Calculated properties

Q: What does DFT-r2SCAN give for vacancy-mediated Zn diffusion in hexagonal TaSi2 (space group P6222) (replacing silicon, with a silicon-site vacancy as its partner)?
A: The QTAIM (Bader) net atomic charge of Zn at the saddle point is -0.32 e, the local magnetic moment on Zn in the transition state is 0.0 Bohr magnetons, the relaxation volume at the saddle point is 3.9 Å³, the nearest zinc-silicon distance at the transition state is 2.39 Å and the nearest zinc-tantalum distance at the transition state is 2.57 Å.

Q: What does r2SCAN+rVV10 give for SiMe4 adsorbed on bare W(110) (adsorbed without dissociation, 0.88/nm²)?
A: The shortest bond from adsorbate H to surface W is 2.30 Å and the largest C-H bond length change upon adsorption is 0.024 Å.

Task: estimate the transition-state theory on r2SCAN+rVV10 result for HfCl4 adsorbed on a full inhibitor layer of aniline (bound by aniline → C6H6N* + H*; 1.4 per nm²), less one molecule per cell, on dehydrated amorphous SiO2 with 1.4 free OH groups per nm² and strained, exposed Si atoms (1.45 nm² supercell) (remark: not checked against measurements; one patch of a glass that a learned potential made; the slab has a lower form; with estimated vibrations).
Answer: Arrhenius E_a for molecular desorption at 250 °C 1.38 eV, log₁₀ of the Arrhenius prefactor for desorption of the intact molecule, in s⁻¹, at 250 °C 17.5, log10 k_des (k_des in s⁻¹) for desorption of the intact molecule at 150 °C 1.0, log10 k_des (k_des in s⁻¹) for desorption of the intact molecule at 250 °C 4.2 and log10 k_des (k_des in s⁻¹) for desorption of the intact molecule at 350 °C 6.3

Q: What does RPBE//rev-vdW-DF2 give for Co(CH3C(O)CHC(CH2)O)* on Si-terminated CoSi2(111) (remark: the same calculation in rev-vdW-DF2 missed its lab check)?
A: The ΔE_form (ref. Co(s), CH4(g), H2O(g), H2(g)) is 6.24 eV.

Q: What does scalar-relativistic MP2 give for an isolated system of one neutral sulfur atom and one neutral molybdenum atom (lowest electronic state found, classical scattering, repulsive part of the potential, vs. center-of-mass energy) (remark: not checked against measurements; less sure, as one determinant describes the pair poorly)?
A: The cross section for momentum transfer at an energy of 100 eV is 3.81 Å², the cross section for momentum transfer at an energy of 300 eV is 2.36 Å², the cross section for momentum transfer at an energy of 1000 eV is 1.18 Å² and the cross section for momentum transfer at an energy of 3000 eV is 0.569 Å².

Task: estimate the transition-state theory on rev-vdW-DF2//r2SCAN+rVV10 result for the reaction [C2H3O2]* + Ru(tmm)(CO)3 → [C2H3O2]Ru(tmm)(CO)2* + CO (Ru(tmm)(CO)3 = tricarbonyl(trimethylenemethane)ruthenium) at a full inhibitor layer of acetic acid (bound by AcOH + OH* → C2H3O2* + H2O; 5.7 per nm²), less one molecule per cell, on native cobalt oxide, modelled as wurtzite CoO(0001) with 5.7 bridging OH/nm² (supercell area 1.40 nm², p_gas = 10 Pa) (remark: not checked against measurements; an unconfirmed saddle; this method nearly closes the oxide's gap; with estimated vibrations).
Answer: common logarithm of the forward reaction rate coefficient (per second, from the adsorbed state) at 250 °C -14.4

Q: What does DFT-r2SCAN give for an O atom (bonded to 3 Ga; 3.19 Å from the defect) at an O vacancy (charge 0; the missing O was bonded to 3 Ga; nearest metals Ga at 1.7 Å, Ga at 1.9 Å, Ga at 3.1 Å, Ga at 3.2 Å and Ga at 3.7 Å) in amorphous Ga2O3 (remark: such values missed their lab check; a learned potential made the glass; includes a lasting rearrangement of the glass)?
A: The ¹⁷O quadrupole coupling constant (C_Q) is 4.78 MHz and the EFG asymmetry parameter η is 0.32.

Task: estimate the DFT-r2SCAN result for wurtzite AlN with 8.33% Ca and 8.33% Ge on the cation sublattice (σ = 0, Al40Ca4Ge4N48 SQS (one configuration), homogeneous P reversal, wurtzite → h-BN-like → inverted wurtzite) (remark: not checked against measurements).
Answer: ferroelectric switching energy barrier 263.3 meV per formula unit, E_reversed − E_initial (dopants fixed in place) 3.9 meV per formula unit and P_s = ΔP/2 along the c axis 131.4 μC cm⁻²

Task: estimate the PBE0-D3(BJ)//ωB97X-D3(BJ) result for the gas-phase reaction e + Ca(O2CH) → Ca⁺ + O2CH + 2e (remark: not checked against measurements).
Answer: minimum energy thermochemically required for the reaction at 0 K 10.68 eV

Task: estimate the PBE0-D3(BJ)//ωB97X-D3(BJ) result for the gas-phase dissociative electron attachment e⁻ + TiCl3(NMe2) → TiCl2(NMe2) + Cl⁻ (remark: not checked against measurements).
Answer: minimum energy thermochemically required for the reaction at 0 K 0.55 eV

Task: estimate the LC-ωPBE-D3(BJ)/SMD//B3LYP-D4 result for the aqueous cleavage of the Ti-N bond of Ti(NH2)3-NHTi(NH2)3 (a cluster model of a nitrogen-rich nitride of Ti) by H2O2 (keeping its O-O bond) (microsolvated by 3 extra waters, 1 mol/L etchant, metal binds the entering ligand first) (remark: this method missed its lab check; in ωB97M-V/SMD it lies below a neighboring minimum, so is no barrier from that side; includes the metal's uptake of water; the metal may hold too few waters; forms with a further bridge, which can be much lower, were left out).
Answer: free energy of TS1 (Ti–O formation with H transfer) relative to the isolated reactants at 25 °C -383.1 kJ/mol

Task: estimate the transition-state theory on optB88-vdW//r2SCAN+rVV10 result for the reaction Zr(NMe2)4 → Zr(NMe2)3* + NMe2* (Zr(NMe2)4 = tetrakis(dimethylamido)zirconium) at a full inhibitor layer of bis(dimethylamino)dimethylsilane (bound by SiMe2(NMe2)2 + H* → SiC4H12N* + C2H7N; 2.3 per nm²) on hydroxylated ZrO2(-111) in the monoclinic phase, with 4.5 bridging OH/nm² (supercell area 1.33 nm², p_gas = 10 Pa) (remark: not checked against measurements; from a constrained structure, not a true saddle; the reference layer relaxed to a lower form; with estimated vibrations).
Answer: common logarithm of the forward reaction rate coefficient (per second, from the adsorbed state) at 250 °C -47.3